Formula & System & Functional & Remark & EA_ad [eV] & Anion vertical electron detachment energy (VEDE) [eV] \\
\hline
gaseous BMe2Cl & name: chlorodimethylborane & ωB97M-V//ωB97X-D3(BJ) & not checked against measurements; the ion is at best metastable & -0.48 & 0.32 \\